Calculated properties

compound  space group  system  method  E_bind (least tightly bound Na atom) [eV]  Na extraction potential at the weakest-binding occupied site [V]  effective volume of the most weakly bound Na atom [Å^3]  M_tot(cell with one Na atom removed) − M_tot(pristine cell) [μB]  V_onset for Na extraction [V]
NaPO3  I41/a  element: Na  r²SCAN  6.10  6.10  -4.6  1  6.10
monoclinic Na1 Nb1 O5 Si1  P21/c  element: Na  r²SCAN  5.52  5.52  -4.0  1  5.52